In the lab, FeOF (tetragonal, P42/mnm) shows an ordered moment of 4.8 μB (for Fe, neutron diffraction).
Q: What does HSE06 give for FeOF (No. 88)?
A: The sizes of the largest moments within atomic spheres (Fe) is 3.88 μB and the sizes of the largest moments within atomic spheres (O) is 0.11 μB.